First-principles data

Formula & Space group & Method & Maximum ρλ over the transport axes [×10⁻¹⁶ Ω m²] \\
\hline
Sr4Pd2Ga3 intermetallic & C2/m, monoclinic & r²SCAN & 41.1 \\